Computed values

1. Ti5Os7Sb3 (space group R3m): DFT (r2SCAN) G-modulus 108 GPa, elastic modulus 281 GPa
2. Ti3Co2NiCuIn (space group Pmm2): DFT (r2SCAN) G-modulus 69 GPa, elastic modulus 179 GPa
3. double perovskite La2MgSnO6: DFT (r2SCAN) G-modulus 78 GPa, elastic modulus 198 GPa
4. K3CoTa4Si2O17 (space group #12): DFT (r2SCAN) G-modulus 145 GPa, elastic modulus 358 GPa